| formula | space group | system | theory | total Huang-Rhys (HR) factor of the defect centre | room-temperature linewidth of the acceptor emission band [eV] |
|---|---|---|---|---|---|
| C₆H₄B₂O₄ | Pbca, orthorhombic | N(O) | the study of a defect (r2SCAN+rVV10, along one configuration coordinate) | 5.6 | 0.627 |
| C20 F28 Mg1 N2 | P1̄, triclinic | B(C) | the study of a defect (r2SCAN+rVV10, along one configuration coordinate) | 3.5 | 0.617 |
| CuBC4N4 | P-43m | Be on B's site | the study of a defect (r2SCAN, along one configuration coordinate) | 12.6 | 0.48 |
| La1 Li1 O8 W2 | P1̄, triclinic | Nb(W) | the study of a defect (r2SCAN, along one configuration coordinate) | 29.7 | 0.754 |
| Ag2 Ge1 Hg1 S3 Se1 | Cm, monoclinic | Pd(Ag) | the study of a defect (r2SCAN, along one configuration coordinate) | 20.1 | 0.27 |
| ordered Mg₀.₇₅Hg₀.₂₅Te | P4̄3m, cubic | Sb(Te) | the study of a defect (r2SCAN+rVV10, along one configuration coordinate) | 14.0 | 0.34 |